Calculated properties

crystal & space group & functional & E_f [eV/atom] \\
\hline
Pb2K3F11 & I4/m & r2SCAN & -2.50 \\